Simulation summary

compound  space group  theory  remark  volume [Å³/atom]
Co₂Pt₃Cu  P4/mmm  PBEsol  -  13
NbV₃Cu₈  C2/m  PBEsol  doubtful: it relaxed to a cell whose proportions differ from the given one's by over 8%  12